Computed values

crystal; symmetry; system; method; remark; result
orthorhombic gadolinium silicide (Gd3Si7); Cmmm; -; GGA-PBEsol; without LO-TO splitting; highest Γ-point phonon frequency 430 cm-1
trigonal gold indium antimonide (Au2In2Sb); P3m1; external pressure of 1 GPa; r²SCAN; -; density of states N(E) averaged over approximately E_F ± 0.2 eV 0.373 states/eV per atom